Calculated properties

Ga₃AlP₄ (P4̄3m), Cr in an interstitial position (Crᵢ), ordered alloy, chemical potentials referenced to the elemental phases
functional: r²SCAN with HSE06 band edges
remark: a lower state may be missing; not checked against measurements
formation energy (EF = Eg/2): 1.92 eV
lowest-formation-energy charge state at midgap: 1 e

InAl3As4 (P-43m), Co on In's site, an ordered alloy, with the pure elements as reservoirs
functional: rev-vdW-DF2 with HSE06 band edges
remark: not checked against measurements
formation energy (EF = Eg/2): 1.47 eV
lowest-formation-energy charge state at midgap: -1 e

wurtzite beryllium monoxide (P6₃mc), Pd in an interstitial position (Pdᵢ), using elemental reference phases for the atomic chemical potentials
functional: HSE06
remark: a lower state may be missing; a hybrid suits this metal reservoir poorly; not checked against measurements
formation energy (EF = Eg/2): 10.31 eV
lowest-formation-energy charge state at midgap: 0.00 e
formation energy in the +4 charge state with the Fermi level at the valence band maximum: 1.37 eV
formation energy in the +3 charge state with the Fermi level at the valence band maximum: 2.23 eV
formation energy in the +2 charge state with the Fermi level at the valence band maximum: 3.72 eV
formation energy in the +1 charge state with the Fermi level at the valence band maximum: 6.26 eV

InAlP₂ (P4̄m2), Ta replacing In (TaIn), using elemental reference phases for the atomic chemical potentials
functional: r²SCAN with HSE06 band edges
remark: not checked against measurements
formation energy (EF = Eg/2): 1.60 eV
lowest-formation-energy charge state at midgap: 1 e

In₃AlAs₄ (P4̄3m), Re replacing Al (ReAl), ordered alloy, chemical potentials referenced to the elemental phases
functional: HSE06
remark: a hybrid suits this metal reservoir poorly; not checked against measurements
formation energy (EF = Eg/2): 3.55 eV
lowest-formation-energy charge state at midgap: 1 e
formation energy in the +2 charge state with the Fermi level at the valence band maximum: 2.82 eV
formation energy in the +1 charge state with the Fermi level at the valence band maximum: 3.03 eV
formation energy in the 0 charge state with the Fermi level at the valence band maximum: 3.57 eV

BiSbTe₃ (P2/m), P replacing Sb (PSb), ordered alloy, chemical potentials referenced to the elemental phases
functional: HSE06
remark: an unsure finite-size correction; not checked against measurements
formation energy (EF = Eg/2): 0.92 eV
lowest-formation-energy charge state at midgap: 0.00 e
formation energy in the 0 charge state with the Fermi level at the valence band maximum: 0.92 eV

paraguanajuatite (dibismuth triselenide), Sr replacing Bi (SrBi), using elemental reference phases for the atomic chemical potentials
functional: rev-vdW-DF2 with HSE06 band edges
remark: not checked against measurements
formation energy (EF = Eg/2): -2.77 eV
lowest-formation-energy charge state at midgap: -1 e

cubic strontium titanium trioxide, Re replacing Sr (ReSr), using elemental reference phases for the atomic chemical potentials
functional: HSE06
remark: a hybrid suits this metal reservoir poorly; not checked against measurements
formation energy (EF = Eg/2): 3.95 eV
lowest-formation-energy charge state at midgap: 4 e
formation energy in the +4 charge state with the Fermi level at the valence band maximum: -2.71 eV
formation energy in the +2 charge state with the Fermi level at the valence band maximum: 2.11 eV
formation energy in the +1 charge state with the Fermi level at the valence band maximum: 5.18 eV

magnesium aluminium oxide spinel (Fd3̄m), W in an interstitial position (Wᵢ), using elemental reference phases for the atomic chemical potentials
functional: rev-vdW-DF2 with HSE06 band edges
remark: a lower state may be missing; an unsure finite-size correction; not checked against measurements
formation energy (EF = Eg/2): 8.30 eV
lowest-formation-energy charge state at midgap: 3 e

YAG (yttrium aluminium garnet), Fe in an interstitial position (Feᵢ), using elemental reference phases for the atomic chemical potentials
functional: HSE06
remark: a lower state may be missing; a hybrid suits this metal reservoir poorly; not checked against measurements
formation energy (EF = Eg/2): 2.92 eV
lowest-formation-energy charge state at midgap: 2 e
formation energy in the +4 charge state with the Fermi level at the valence band maximum: -5.30 eV
formation energy in the +3 charge state with the Fermi level at the valence band maximum: -5.29 eV
formation energy in the +2 charge state with the Fermi level at the valence band maximum: -3.37 eV
formation energy in the +1 charge state with the Fermi level at the valence band maximum: 1.11 eV

zircon (ZrSiO₄), Ir replacing Si (IrSi), using elemental reference phases for the atomic chemical potentials
functional: rev-vdW-DF2 with HSE06 band edges
remark: not converged with the cell's size; not checked against measurements
formation energy (EF = Eg/2): 10.00 eV
lowest-formation-energy charge state at midgap: 0.00 e

zircon-type hafnium(IV) silicate, K replacing Si (KSi), using elemental reference phases for the atomic chemical potentials
functional: r²SCAN with HSE06 band edges
remark: not converged with the cell's size; not checked against measurements
formation energy (EF = Eg/2): 10.71 eV
lowest-formation-energy charge state at midgap: -3 e